- Al7BN8 (#8), Sb dopant on a B site (Sb_B), an ordered alloy, with the pure elements as reservoirs: rev-vdW-DF2 with HSE06 band edges (remark: not converged with the cell's size; not checked against measurements) formation energy with the Fermi level at midgap 3.79 eV, lowest-formation-energy charge state at midgap 0.00 e
- germanium, substitutional erbium, μi = μi(pure element) for every species: r²SCAN with HSE06 band edges (remark: an unsure finite-size correction; the guest's 4f shell is frozen; not checked against measurements) formation energy with the Fermi level at midgap 1.29 eV, lowest-formation-energy charge state at midgap -1 e